Computed values

A sheet of BiInSe3 (R3m) (1 layer) was studied in PBE0@PBE (remark: doubtful), where its VBM depth below vacuum equals 6.52 eV.
The (100) surface plane of tetragonal strontium magnesium tungstate (8.3 Å slab) was studied in MACE-MPA-0 (machine-learned potential), where its γ_surf equals 1.26 J/m2.